Simulation summary

When Fe2B (space group I4/mcm) (+2.4% biaxial strain in the (001) plane) is calculated with PBEsol+SOC, the magnetic moment is 1.2 μB per atom. When unstrained Fe2B (I4/mcm) is measured, the saturation moment per atom is 1.27 μB (extrapolated to 0 K).

When C20H14S2 (space group P21/c, No. 14) (pressure: 1 GPa) is calculated with TASK, the hole effective mass (harmonic mean over directions) is 2.521 mₑ.